We ran HSE06-D3(BJ)//r²SCAN+rVV10 on tetrakis(dimethylamido)molybdenum adsorbed on amorphous Al2O3 surface with an OH density of 7.2 nm⁻² (in-plane cell area 1.11 nm²) (remark: not checked against measurements; a lower, reacted state exists; a structure isn't fully relaxed; one patch of a glass that a learned potential made; the slab has a lower form) and found that its molecular adsorption energy (negative if bound) is -1.42 eV. When an O atom (bonded to 1 In and 2 Ga; 2.61 Å from the defect) at an O vacancy (charge 0; the missing O was bonded to 1 In and 1 Ga; nearest metals Ga at 1.6 Å, In at 1.7 Å, Ga at 2.8 Å, Zn at 3.0 Å and Ga at 3.7 Å) in In-Ga-Zn oxide (amorphous, 1:4:1 metal atomic ratio) is calculated with r2SCAN (remark: not checked against measurements; a learned potential made the glass; with the core hole its sign may differ), the O 1s binding energy shift without final-state effects, relative to the O average in the defect-free film is 0.07 eV and the initial-state oxygen 1s core-electron binding energy minus that of the same atom without the defect is 0.27 eV. When a substrate-free ZrO2 film 5 cation layers thick, cut parallel to the (101) plane of the tetragonal P42/nmc crystal (indices based on a 3.6 × 3.6 × 5.2 Å unit cell, -1.5% in-plane biaxial strain, no adsorbates) is calculated with r²SCAN+rVV10 (remark: not checked against measurements), the distance between cation planes 1 and 2, counting inward from the surface (average of top and bottom faces) is 2.950 Å and the distance between cation planes 2 and 3, counting inward from the surface (average of top and bottom faces) is 2.999 Å. We ran r²SCAN-D4//PBE0-D3(BJ) on the gas-phase reaction HfI4 + HF → HfFI3 + HI (remark: not checked against measurements; the barrier from the reactants' complex may be much higher) and found that its ΔH‡ (298 K), one step, relative to separated reactants is -5.7 kJ/mol. When the reaction Ru(tmm)(CO)3 → Ru(tmm)(CO)2* + CO (Ru(tmm)(CO)3 = tricarbonyl(trimethylenemethane)ruthenium) at a full inhibitor layer of methanesulfonic acid (bound by MeSO3H + OH* → CH3SO3* + H2O; 3.4 per nm²) on amorphous SiO2 with 4.1 OH per nm² (1.45 nm² cell) is calculated with r²SCAN+rVV10 (remark: not checked against measurements; from a constrained structure, not a true saddle; one patch of a glass that a learned potential made; the constraint may raise the top; the slab has a lower form), the transition-state energy relative to the separated reactants is 2.59 eV, the activation barrier from the adsorbed state is 3.26 eV and the inhibitor-induced shift in transition-state energy (inhibited minus uninhibited surface, each at its best site) is 1.55 eV. When Sc-substituted wurtzite GaN (41.7% cation-site substitution) ((0001) layer biaxially strained by -2%, one Ga28Sc20N48 quasirandom cell, no configurational averaging) is calculated with r2SCAN (remark: not checked against measurements), the clamped static relative permittivity perpendicular to the c axis is 10.64 and the εzz (static, z ∥ c) at constant strain is 12.54. When an O atom (neighbours Ga at 1.82 Å (which has 4 O), Ga at 1.85 Å (4 O), In at 2.10 Å (4 O); 2.69 Å from the defect) at an O vacancy holding one H (charge 0; as H on metal; the missing O was bonded to 1 In and 2 Ga; nearest metals Ga at 1.8 Å, In at 2.1 Å, Ga at 2.7 Å, Ga at 3.5 Å and Ga at 3.6 Å) in amorphous In-Ga mixed oxide with a molar In-to-Ga ratio of 1:5 is calculated with HSE06 on r²SCAN geometries (remark: not checked against measurements; a learned potential made the glass; it may ionize in a larger cell; this form is never the stable one in HSE06), the isotropic ¹⁷O hyperfine constant a_iso is -140 MHz, the smallest-magnitude principal value of the ¹⁷O hyperfine tensor is -130 MHz, the intermediate-magnitude principal value of the ¹⁷O hyperfine tensor is -130 MHz and the ¹⁷O hyperfine principal value (largest in magnitude) is -159 MHz. When one Zr atom on a perfect, vacancy-free 1H-MoTe2 ML sheet (freestanding) (where the atom settles on the sheet) is calculated with r²SCAN+rVV10 (remark: this method missed its lab check), the perpendicular distance from the mid-plane of the sheet is 3.50 Å.